ScSeS (P-1), (100) surface, 3.7 Å film
functional: DFT-PBEsol
E_vac − E_CBM: 4.51 eV